TiRu2Al2 [I4/mmm] by r²SCAN -> density 7.21 g cm⁻³, decomposition energy (negative if stable) -28 meV per atom, E_coh 5.72 eV per atom, electronic density of states at the Fermi level N(EF) 0.01 per eV per atom
Zr3Te4 [P-3m1] by r²SCAN+rVV10 -> density 7.01 g cm⁻³, decomposition energy (negative if stable) 86 meV per atom, E_coh 4.99 eV per atom, electronic density of states at the Fermi level N(EF) 0.64 per eV per atom